## gas-phase reaction MoOCl4 + Si(OSiH3)3 → MoCl4 + Si(O)(OSiH3)3, second reactant: a molecular model of an E′ centre, which is a threefold Si with an unpaired electron; surface modeled: silica
ωB97X-D3(BJ) results
Hirshfeld charge on the Mo in the first product: 0.61 e
Si-O distance (new bond in the second product): 1.67 Å
Si-O Mayer bond order (new bond in the second product): 1.19
Hirshfeld charge on the Si at the reaction site in the second product: 0.61 e

## MoO2Br + SiBrCl3 abstraction channel of the gas-phase MoO2Br2 + SiCl3 reaction
ωB97X-D3(BJ) results
Hirshfeld charge on the Mo in the first product: 0.83 e
Si-Br distance (new bond in the second product): 2.18 Å
Si-Br Mayer bond order (new bond in the second product): 1.25
Hirshfeld charge on the Si in the second product: 0.32 e